Simulation summary

## C₅H₅ClCuN₂O₃ [No. 15]
r²SCAN+rVV10 shifted to the HSE06 gap results
static refractive index n(0): 1.79
high-frequency dielectric constant: 3.22
589 nm refractive index: 1.84
birefringence in the long-wavelength limit: 0.253
birefringence at 589 nm: 0.280
constringence: 22

## YPd₆Al [No. 123]
DFT (r2SCAN) results
Re(ε) at 633 nm: 6.7
imaginary part of the dielectric function at 633 nm: 26